Simulation summary

[r²SCAN ΔSCF on r²SCAN+rVV10 geometries] bare Co(0001), surface Co atom (bonded to 9 Co, and to N of the adsorbate; 0.4 Å above the adsorbate-free surface's top heavy atom) beside intact adsorbed SiMe3(NMe2), coverage 1.19 per nm² (remark: its lab check passed, but had no case like this; its calibration, in a metal, may not carry over; about the mean of a spin-split line): Co 2p3/2 core-level binding energy (CLBE, Fermi-level reference, aligned to one measured peak) = 778.26 eV
[RPBE ΔSCF on r²SCAN+rVV10 geometries] bare CoSi2(111), ending in a Si-Co-Si trilayer, surface Co atom (bonded to 7 Si, and to Si of the adsorbate; 0.5 Å below the adsorbate-free surface's top heavy atom) beside reacted SiH2(NEt2)2 (split into C8H21N2Si (on Co and Si) and H (on Co)), coverage 0.91 per nm² (remark: its lab check passed, but had no case like this; its calibration, in a metal, may not carry over; other products may be lower): Co 2p3/2 core-level binding energy (CLBE, Fermi-level reference, aligned to one measured peak) = 778.90 eV
[r²SCAN ΔSCF on r²SCAN+rVV10 geometries] uncovered (110) face of tungsten, Co atom (in C6H5CoO; bonded to 6 C, and to 3 W of the surface) of the adsorbed product of the step CoCp(CO)2 → Co(C5H5)(CO)* + CO*, coverage 0.88 per nm² (remark: its lab check passed, but had no case like this; its calibration, in a metal, may not carry over; the product may have lower forms; less sure for a transition metal in a compound): Co 2p3/2 core-level binding energy (CLBE, Fermi-level reference, aligned to one measured peak) = 778.99 eV
[RPBE ΔSCF on r²SCAN+rVV10 geometries] gaseous dicobalt octacarbonyl (Co2(CO)8), Co atom (bonded to 5 C and Co; one of 2 alike), isolated molecule (remark: its calibration, in a metal, may not carry over; less sure for a transition metal in a compound): Co 2p3/2 ionization potential (IP, relative to vacuum, aligned to one experimental line) = 787.12 eV
[PBEsol ΔSCF on r²SCAN+rVV10 geometries] bare, unpassivated (110) RuAl, Co atom (in C2CoNO3; bonded to 2 C and N, and to 2 Al of the surface) of reacted Co(CO)3(NO) (split into C2CoNO3 (on Al and Ru) and CO (on Ru)), coverage 1.00 per nm² (remark: its lab check passed, but had no case like this; its calibration, in a metal, may not carry over; other products may be lower; less sure for a transition metal in a compound): Co 2p3/2 core-level binding energy (CLBE, Fermi-level reference, aligned to one measured peak) = 778.75 eV
[HSE06 ΔSCF on r²SCAN+rVV10 geometries] H/Si(100)-(2×1) (1 ML, one H per dimer atom), Co atom (in C5H5Co; bonded to 5 C, and to 3 Si of the surface) of the adsorbed product of the step Si-H* + CoCp2 → Si-Co(C5H5)* + CpH, coverage 0.85 per nm² (remark: its lab check passed, but had no case like this; its calibration, in a metal, may not carry over; the product may have lower forms; about the mean of a spin-split line; less sure for a transition metal in a compound): Co 2p3/2 XPS peak position on a binding-energy scale zeroed at the adsorbate-free surface's vacuum level and calibrated with one measured line = 783.96 eV
[r²SCAN ΔSCF on r²SCAN+rVV10 geometries] Ir(111)-(2×2) with 0.25 ML of O in fcc sites, Co atom (bonded to 7 C, and to 2 Ir of the surface) of intact adsorbed CoCp(CO)2, coverage 0.98 per nm² (remark: its lab check passed, but had no case like this; partly dissociated, with a bond stretched by over 18%; its calibration, in a metal, may not carry over; at best metastable, as a reacted form is lower; a bond of the surface opens; less sure for a transition metal in a compound): Co 2p3/2 core-level binding energy (CLBE, Fermi-level reference, aligned to one measured peak) = 778.73 eV
[r²SCAN ΔSCF on r²SCAN+rVV10 geometries] Ru(0001), with a quarter layer of O in hcp hollows (2×2), Co atom (bonded to 7 C, and to 2 Ru of the surface) of intact adsorbed CoCp(CO)2, coverage 0.99 per nm² (remark: its lab check passed, but had no case like this; its calibration, in a metal, may not carry over; less sure for a transition metal in a compound): Co 2p3/2 core-level binding energy (CLBE, Fermi-level reference, aligned to one measured peak) = 779.18 eV
[RPBE ΔSCF on r²SCAN+rVV10 geometries] uncovered (111) face of rhodium, Co atom (in C2CoNO3; bonded to N and 2 C, and to 3 Rh of the surface) of reacted Co(CO)3(NO) (split into C2CoNO3 (on Rh) and CO (on Rh)), coverage 1.01 per nm² (remark: its lab check passed, but had no case like this; its calibration, in a metal, may not carry over; other products may be lower; less sure for a transition metal in a compound): Co 2p3/2 core-level binding energy (CLBE, Fermi-level reference, aligned to one measured peak) = 779.08 eV